When F-43m NbFeSb(110)/R-3m Sr3P2O8(01-12) is calculated with r²SCAN+rVV10, the work per unit area to separate the interface into two free surfaces is 1.00 J m-2, the shortest interatomic distance across the interface is 2.10 Å and the interface dipole (ID) is 1.64 eV.
When Fm-3m NaCl(110) on Pnnm InS(101), fit 4 is calculated with r²SCAN+rVV10, the work per unit area to separate the interface into two free surfaces is 0.352 J m-2, the shortest interatomic distance across the interface is 2.70 Å and the interface dipole (ID) is -0.557 eV.